DFT results

tetragonal PtSnO4 (I41md) / DFT-r2SCAN / effective mass of holes in the a–b plane 2.6 m₀ / hole effective mass along c 3.5 m₀
orthorhombic Co2PaO4 (Imma) / r2SCAN+U / effective mass of holes in the b direction 3.1 m₀ / hole effective mass along [100] 5.7 m₀ / hole effective mass along c 7.7 m₀
orthorhombic BaTm2Se4 (Pnma) / r2SCAN+rVV10 / hole effective mass along [100] 0.33 m₀ / hole effective mass along c 1.4 m₀ / effective mass of holes in the b direction 2.0 m₀
CaTiS3 (P1) / DFT-r2SCAN / m_h* (10° from a) 1.4 m₀ / hole eff. mass (18° from [011]) 1.9 m₀ / hole eff. mass (12° from [01−1]) 3.0 m₀